Calculated properties

formula  system  functional  remark  result
amorphous InGaZnO4  O atom (bonded to 2 In and 1 Ga; 3.48 Å from the defect) at interstitial H (charge +1; as a hydroxyl; nearest metals Ga at 2.4 Å, Ga at 2.5 Å, In at 2.5 Å, In at 2.6 Å and Zn at 3.3 Å)  r²SCAN  not checked against measurements; a learned potential made the glass; without the cell's charged background, about 0.2 eV higher per unit of positive charge; with the core hole its sign may differ  initial-state ΔBE(O 1s) vs. the O mean in the defect-free film -0.17 eV; change in the atom's initial-state O 1s binding energy on introducing the defect -0.02 eV
gas-phase dissociative ionization e⁻ + GaCl(OEt) → GaCl + OEt⁺ (rearranged) + 2 e⁻  -  r2SCAN-D4//ωB97X-D3(BJ)  not checked against measurements  thermochemical threshold Eth(0 K) 7.94 eV
a free-standing (-111) film of 10 cation layers cut from monoclinic (P21/c) Hf0.5Zr0.5O2  Hf and Zr in alternate planes, bare  one-shot HSE06 on r2SCAN+rVV10 orbitals and geometries  this method missed its lab check; the k-mesh can miss a band edge  ionization energy (IE) from the bulk VBM to the higher of the two faces' vacuum levels 7.98 eV; bulk-referenced ionization potential on the side with the lower vacuum level 7.93 eV
an extra Mg atom in amorphous Ta2O5  charge +2, Fermi level at mid-gap, mean over cells' lowest sites  DD-PBE0 on r2SCAN geometries  not checked against measurements; a learned potential made the glass  E_sol (ref. free Mg atom) -6.38 eV
isolated Be⁰–Cl⁰ atom pair  spin treatment: unrestricted, state: lowest found  scalar-relativistic r2SCAN  -  net number of unpaired spins at a separation of 1.3 Å 1; net number of unpaired spins at a separation of 1.4 Å 1; net number of unpaired spins at a separation of 1.5 Å 1
gaseous TaF3  -  PBE0-D3(BJ)  -  Ta-F bond distance, center to ligand 1.828 angstrom; IAO charge on the central Ta 1.30 e; QTAIM charge on the central Ta 2.03 e
boundary between matrix and twin for (433) twinning in C11b-phase MoSi2  -  GGA-PBEsol  not checked against measurements  W_sep 3.46 J m⁻²
a free-standing (011) film of 8 cation layers cut from polar orthorhombic (Pca21) HfO2  polar axis c, at -1.5% biaxial strain, bare, faces named by its polarization as cut  one-shot HSE06 on r2SCAN+rVV10 orbitals and geometries  not checked against measurements; the film left that phase as it relaxed, and what it became depends on the search  slab excess energy over the equally strained bulk, divided by the combined area of both faces 1.279 J m⁻²; energy with respect to strain-free monoclinic bulk (P21/c) 452.8 meV per cation
monoclinic (P21/c) ZrO2 with La on 18.8% of the cation sites and compensating vacancies on 4.69% of the O sites  stress-free, one quasi-random Zr26La6O61 cell  r2SCAN+rVV10  -  average low-frequency dielectric constant at constant strain 21.5; smallest principal static relative permittivity, strain-clamped 19.1; intermediate principal static dielectric constant (strain-clamped) 21.9; largest principal static dielectric constant at fixed strain 23.7
elementary step CHNH* + * → CH* + NH* on Rh(111)  -  rev-vdW-DF2  -  r(C···N) of the scissile bond in the transition structure 1.77 angstrom; imaginary frequency of the transition state (magnitude, rigid slab) 437 cm⁻¹; net charge on the adsorbate at the saddle point (Bader partitioning) -0.59 e; ZPE correction to Ea,fwd -0.08 eV
amorphous SiCN:H dielectric whose H atomic fraction is 39% (represented by Si36N22C28H54)  reaction Si-H + H2 → Si-H + H2 of one molecule with one Si-H bond, at one 1.46 Å Si–H bond selected for a low product energy, attacked Si coordinated by 1 H and 3 N, leaving H by 1 Si  PBE0-D3(BJ) on r2SCAN+rVV10 geometries  the glass is a bond-switching model  calculated HOMO–LUMO gap at Γ of the initial molecule-free cell 5.67 eV; calculated cell bandgap at the Γ point with the molecule adjacent, prior to reaction 5.67 eV; calculated Γ-point band gap of the cell at the transition state 4.82 eV; calculated Eg (supercell, Γ, product state) 5.65 eV
hafnium substituting for indium near the interface of amorphous Al2O3 on amorphous In3GaZn2O8  z = 2.4 Å into amorphous In3GaZn2O8, with z = 0 at interface 1  HSE  one site in one model; shallow levels aren't counted  only stable charge state within the gap of amorphous In3GaZn2O8 1 e
dissociative electron capture by gaseous PH2(SH) to form the PH2⁻ anion and neutral SH  -  B2GP-PLYP-D3(BJ)//ωB97X-D3(BJ)  not checked against measurements  thermochemical threshold Eth(0 K) 1.60 eV
bare W(110) slab  bis(tert-butylimido)bis(dimethylamido)molybdenum adsorbed, surface cell area 1.48 nm²  RPBE//r2SCAN+rVV10  not checked against measurements  energy of molecular adsorption, with negative values meaning bound -0.54 eV
Mg and Zr co-doped wurtzite AlN (4.17% and 4.17% of cation sites, respectively)  zero stress, single Al44Mg2Zr2N48 SQS, monodomain state  r2SCAN+rVV10  this method missed its lab check  piezoelectric coefficient d33 6.8 pm/V; piezoelectric coefficient d31 -2.7 pm/V; piezoelectric coefficient d15 -2.8 pm/V; clamped-film piezoelectric coefficient d33,f along c 5.04 pm/V
otherwise H-terminated Si(001)-(2×1)  reaction Si2H6(g) → SiH3* + SiH3* (dissociative adsorption; SiH3 goes to the Si atom and SiH3 to the C atom) at the two atoms of one dimer (bare Si and bare C), 2.36 nm² supercell  ωB97M-V//r2SCAN+rVV10  r2SCAN+rVV10 missed its lab check on barriers  activation barrier relative to the adsorbed state 0.58 eV; ETS relative to separated reactants -0.05 eV; activation energy for the back reaction 2.82 eV; overall reaction barrier, maximum energy rise from any state to a subsequent state 0.58 eV